At the r2SCAN+rVV10 level, isolated Co atom on free-standing monolayer h-BN with a four-atom hole (one N and its 3 neighbours) passivated by one H on each of its 6 rim atoms (where it lands, in a periodic sheet of 74 atoms) shows a highest occupied level relative to vacuum on the atom side of -4.06 eV and a bottom empty electronic level, measured from the vacuum level on the side where the atom sits of -2.23 eV.

At the r2SCAN+rVV10 level, one Al atom on free-standing monolayer GaS with one S vacancy in the upper face (where it lands from above, in a periodic sheet of 63 atoms) shows a highest occupied level relative to vacuum on the atom side of -5.02 eV and a bottom empty electronic level, measured from the vacuum level on the side where the atom sits of -4.42 eV.

At the r2SCAN+rVV10 level, Cr single atom + V_Se(top) in free-standing 1T-PtSe₂ monolayer (where it lands from above, in a periodic sheet of 47 atoms) shows a highest occupied level relative to vacuum on the atom side of -5.32 eV and a bottom empty electronic level, measured from the vacuum level on the side where the atom sits of -5.21 eV.

At the HSE06+rVV10 on r2SCAN+rVV10 geometries level, Mg adatom on a free-standing GaS monolayer containing a single top-layer S vacancy (where it lands from above, in a periodic sheet of 63 atoms) shows a highest occupied level relative to vacuum on the atom side of -5.41 eV and a bottom empty electronic level, measured from the vacuum level on the side where the atom sits of -3.63 eV.

At the HSE06+rVV10 on r2SCAN+rVV10 geometries level, Ga adatom on a free-standing GaS monolayer containing a single top-layer S vacancy (where it lands from above, in a periodic sheet of 63 atoms) shows a highest occupied level relative to vacuum on the atom side of -5.40 eV and a bottom empty electronic level, measured from the vacuum level on the side where the atom sits of -4.33 eV.

At the HSE06+rVV10 on r2SCAN+rVV10 geometries level, one Mo atom on unsupported monolayer h-BN with a di-vacancy defect (where it lands, in a periodic sheet of 70 atoms) shows a highest occupied level relative to vacuum on the atom side of -5.04 eV and a bottom empty electronic level, measured from the vacuum level on the side where the atom sits of -2.66 eV.

At the HSE06+rVV10 on r2SCAN+rVV10 geometries level, free-standing monolayer 1H-MoS₂ with a 21.8°, S-S-bonded 5-7 tilt boundary and one adsorbed K atom (where it lands, in a periodic sheet of 120 atoms) (remark: the cell has a second, opposite boundary; the spin state depends on the k-mesh) shows a highest occupied level relative to vacuum on the atom side of -5.17 eV and a bottom empty electronic level, measured from the vacuum level on the side where the atom sits of -4.79 eV.

At the HSE06+rVV10 on r2SCAN+rVV10 geometries level, one Mg atom on defect-free freestanding single-layer 1T-HfSe₂ (where it lands, in a periodic sheet of 48 atoms) (remark: the spin state depends on the k-mesh) shows a highest occupied level relative to vacuum on the atom side of -4.52 eV and a bottom empty electronic level, measured from the vacuum level on the side where the atom sits of -4.28 eV.

According to HSE06+rVV10 on r2SCAN+rVV10 geometries, one Na atom on free-standing monolayer 1H-MoS2 with one Mo vacancy (where it lands, in a periodic sheet of 80 atoms) has a highest occupied level relative to vacuum on the atom side of -5.32 eV and a bottom empty electronic level, measured from the vacuum level on the side where the atom sits of -4.62 eV.

At the r2SCAN+rVV10 level, one Fe atom on free-standing monolayer h-BN with a four-atom hole (one N and its three neighbours) (where it lands, in a periodic sheet of 68 atoms) shows a highest occupied level relative to vacuum on the atom side of -5.85 eV and a bottom empty electronic level, measured from the vacuum level on the side where the atom sits of -4.93 eV.

At the r2SCAN+rVV10 level, Rh single atom on pristine 1H-phase MoSe₂ monolayer, free-standing (where it lands, in a periodic sheet of 81 atoms) shows a highest occupied level relative to vacuum on the atom side of -5.02 eV and a bottom empty electronic level, measured from the vacuum level on the side where the atom sits of -4.68 eV.

At the HSE06+rVV10 on r2SCAN+rVV10 geometries level, one Cu atom on free-standing monolayer 1H-WS2 with one S vacancy in the upper face (where it lands from above, in a periodic sheet of 80 atoms) shows a highest occupied level relative to vacuum on the atom side of -5.16 eV and a bottom empty electronic level, measured from the vacuum level on the side where the atom sits of -4.29 eV.

According to r2SCAN+rVV10, single Ni atom on free-standing monolayer 1H-WSe₂ with a single W vacancy (where it lands from above, in a periodic sheet of 80 atoms) has a highest occupied level relative to vacuum on the atom side of -5.02 eV and a bottom empty electronic level, measured from the vacuum level on the side where the atom sits of -4.47 eV.

According to r2SCAN+rVV10, In single atom on defective free-standing 1H-MoS₂ monolayer with a seven-atom vacancy (1 Mo + its 6 S neighbours) (where it lands, in a periodic sheet of 74 atoms) has a highest occupied level relative to vacuum on the atom side of -5.87 eV and a bottom empty electronic level, measured from the vacuum level on the side where the atom sits of -5.48 eV.

According to r2SCAN+rVV10, one Fe atom on free-standing monolayer 1T-HfS2 with one S vacancy in the upper face (where it lands from above, in a periodic sheet of 47 atoms) has a highest occupied level relative to vacuum on the atom side of -5.33 eV and a bottom empty electronic level, measured from the vacuum level on the side where the atom sits of -4.82 eV.

According to r2SCAN+rVV10, free-standing monolayer 1H-MoS₂ with a 21.8°, S-S-bonded 5-7 tilt boundary and one adsorbed Zn atom (where it lands, in a periodic sheet of 120 atoms) (remark: the cell has a second, opposite boundary) has a highest occupied level relative to vacuum on the atom side of -5.50 eV and a bottom empty electronic level, measured from the vacuum level on the side where the atom sits of -5.44 eV.

According to HSE06+rVV10 on r2SCAN+rVV10 geometries, one In atom on free-standing monolayer 1T-HfS2 with one S vacancy in the upper face (where it lands from above, in a periodic sheet of 47 atoms) (remark: the spin state depends on the k-mesh) has a highest occupied level relative to vacuum on the atom side of -5.03 eV and a bottom empty electronic level, measured from the vacuum level on the side where the atom sits of -4.76 eV.

At the r2SCAN+rVV10 level, single Cr atom on freestanding 1H-WSe₂ monolayer with one Se vacancy in the top Se layer (where it lands from above, in a periodic sheet of 80 atoms) shows a highest occupied level relative to vacuum on the atom side of -4.77 eV and a bottom empty electronic level, measured from the vacuum level on the side where the atom sits of -4.20 eV.

According to HSE06+rVV10 on r2SCAN+rVV10 geometries, free-standing monolayer 1T-HfS2 with one S vacancy in the upper face (in a periodic sheet of 47 atoms) has a highest filled level relative to the vacuum (upper face) of -5.17 eV and a lowest empty level relative to the vacuum (upper face) of -4.81 eV.

At the HSE06+rVV10 on r2SCAN+rVV10 geometries level, Rh adatom on a free-standing 1H-MoS₂ monolayer with a V_S2 column vacancy (top and bottom S of the same column missing) (where it lands, in a periodic sheet of 79 atoms) shows a highest occupied level relative to vacuum on the atom side of -6.20 eV and a bottom empty electronic level, measured from the vacuum level on the side where the atom sits of -4.44 eV.

At the r2SCAN+rVV10 level, one Sc atom on free-standing monolayer h-BN with a single B vacancy whose 3 rim atoms are replaced by O (where it lands, in a periodic sheet of 71 atoms) shows a highest occupied level relative to vacuum on the atom side of -2.48 eV and a bottom empty electronic level, measured from the vacuum level on the side where the atom sits of -1.71 eV.

According to r2SCAN+rVV10, Rh adatom on a free-standing 1H-MoTe₂ monolayer with a V_Te2 column vacancy (top and bottom Te of the same column missing) (where it lands, in a periodic sheet of 61 atoms) has a highest occupied level relative to vacuum on the atom side of -4.86 eV and a bottom empty electronic level, measured from the vacuum level on the side where the atom sits of -4.24 eV.

At the HSE06+rVV10 on r2SCAN+rVV10 geometries level, one Bi atom on free-standing single-layer h-BN with a one-ring hole of six atoms, mono-H-terminated at its 6 rim atoms (where it lands, in a periodic sheet of 72 atoms) shows a highest occupied level relative to vacuum on the atom side of -5.77 eV and a bottom empty electronic level, measured from the vacuum level on the side where the atom sits of -2.96 eV.

At the r2SCAN+rVV10 level, Au single atom + 2 V_S (adjacent, both top layer) in free-standing 1H-MoS₂ monolayer (where it lands from above, in a periodic sheet of 79 atoms) shows a highest occupied level relative to vacuum on the atom side of -5.19 eV and a bottom empty electronic level, measured from the vacuum level on the side where the atom sits of -4.80 eV.

At the r2SCAN+rVV10 level, one Ag atom on free-standing monolayer 1H-WSe2 with two neighbouring empty Se columns (where it lands, in a periodic sheet of 77 atoms) shows a highest occupied level relative to vacuum on the atom side of -4.88 eV and a bottom empty electronic level, measured from the vacuum level on the side where the atom sits of -4.45 eV.

According to HSE06+rVV10 on r2SCAN+rVV10 geometries, Zn single atom + 2 V_S (adjacent, both top layer) in free-standing 1H-WS₂ monolayer (where it lands from above, in a periodic sheet of 79 atoms) has a highest occupied level relative to vacuum on the atom side of -5.50 eV and a bottom empty electronic level, measured from the vacuum level on the side where the atom sits of -4.47 eV.

According to r2SCAN+rVV10, one Sb atom on free-standing monolayer h-BN with a divacancy (where it lands, in a periodic sheet of 70 atoms) has a highest occupied level relative to vacuum on the atom side of -4.55 eV and a bottom empty electronic level, measured from the vacuum level on the side where the atom sits of -3.30 eV.

According to HSE06+rVV10 on r2SCAN+rVV10 geometries, one Sn atom on free-standing pristine monolayer 1H-MoSe2 (where it lands, in a periodic sheet of 81 atoms) has a highest occupied level relative to vacuum on the atom side of -4.79 eV and a bottom empty electronic level, measured from the vacuum level on the side where the atom sits of -3.82 eV.

At the HSE06+rVV10 on r2SCAN+rVV10 geometries level, one Mo atom on free-standing monolayer 1H-MoTe2 with one Mo vacancy (where it lands, in a periodic sheet of 62 atoms) shows a highest occupied level relative to vacuum on the atom side of -4.91 eV and a bottom empty electronic level, measured from the vacuum level on the side where the atom sits of -4.06 eV.

According to HSE06+rVV10 on r2SCAN+rVV10 geometries, one Mn atom on free-standing monolayer 1T-PtSe2 with one Se vacancy in the upper face (where it lands from above, in a periodic sheet of 47 atoms) has a highest occupied level relative to vacuum on the atom side of -5.79 eV and a bottom empty electronic level, measured from the vacuum level on the side where the atom sits of -4.33 eV.

According to HSE06+rVV10 on r2SCAN+rVV10 geometries, Li adatom on a free-standing InSe monolayer containing a single top-layer Se vacancy (where it lands from above, in a periodic sheet of 63 atoms) has a highest occupied level relative to vacuum on the atom side of -4.66 eV and a bottom empty electronic level, measured from the vacuum level on the side where the atom sits of -3.97 eV.

At the r2SCAN+rVV10 level, one Ag atom on free-standing monolayer 1H-MoSe2 with a vacancy of one Mo and three of its Se neighbours (cut from the upper face) (where it lands from above, in a periodic sheet of 77 atoms) shows a highest occupied level relative to vacuum on the atom side of -5.19 eV and a bottom empty electronic level, measured from the vacuum level on the side where the atom sits of -4.68 eV.